First-principles data

* (001) chalcopyrite CdSnSb₂ surface, terminated by 2 Sb over CdSn: r2SCAN+rVV10 work function φ 4.84 eV
* BaSc2Bi2S [P4/mmm], (101) surface, ending in Bi over BaSc: r2SCAN+rVV10 work function φ 3.65 eV
* (110) ScZn₁₂ surface [I4/mmm], terminated by 2 Zn over 2 Zn and 2 Zn: r²SCAN work function φ 4.65 eV
* (101) CaFe₄Al₈ surface [I4/mmm], terminated by Al over Al and Fe₂Al₂: r²SCAN work function φ 4.23 eV
* (112) CaBe2Ge2-type LaNi₂As₂ surface, terminated by NiAs over La₂Ni₂As₂: r²SCAN work function φ 3.87 eV
* (101̄0) Yb₂Sn surface [P6₃/mmc], terminated by YbSn over 2 Yb: r²SCAN work function φ 3.60 eV
* (001) LaRh₂Ga₂ surface [P4/nmm], terminated by Ga over 2 Rh: r²SCAN work function φ 4.47 eV
* Ba3Zn2P4 [C2/m], (010) surface, ending in Ba3Zn2P4 over Ba3Zn2P4: r2SCAN+rVV10 work function φ 2.93 eV
* (0001) ThNiIn surface [P6̄2m], terminated by Ni₂In₃ over Th₃Ni: r²SCAN work function φ 4.47 eV
* TbMn6Sn6 [P6/mmm], (10-10) surface, ending in 2 Sn over 4 Mn: r²SCAN work function φ 4.41 eV
* (110) HfTi₇N₈ surface [Fm3̄m], terminated by a half layer of Ti₄N₄ over HfTi₃N₄: r²SCAN work function φ 3.56 eV
* (101) Y₅Al surface [P4/mmm], terminated by Y over Y: r²SCAN work function φ 3.19 eV
* (100) Sc₄Mg₃Ni surface [P4/mmm], terminated by 4 Sc over Mg₃Ni: r²SCAN work function φ 3.16 eV
* (101̄1) SmCrGe₃ surface [P6₃/mmc], terminated by a half layer of Cr over Sm: r²SCAN work function φ 3.50 eV
* (112) β-SrSi₂ surface, terminated by Si over Sr: r²SCAN work function φ 3.58 eV
* (001) SrIrIn₆ surface [Pmma], terminated by a half layer of In over In: r²SCAN work function φ 4.22 eV